First-principles data

o-HfO2 (Pca2_1, orthorhombic), substitutional Mg on the Hf site adjacent to substitutional La on the Hf site (MgHf–LaHf), charge 0, spin 1/2, about C1 symmetry, nucleus: O with 3 Hf at 2.05 to 2.24 Å, 2.48 Å from the atom with the most spin
functional: HSE06
remark: the electron may be partly the host's own
a_iso(¹⁷O): -23.7 MHz
anisotropic part b of the ¹⁷O hyperfine interaction (A∥ = a_iso + 2b): -19.7 MHz
e²qQ/h for ¹⁷O: 2.20 MHz
electric field gradient asymmetry parameter: 0.84
atomic spin population (Voronoi partitioning): 0.114 electrons
local s-channel spin population (PAW-sphere projection): 0.004 electrons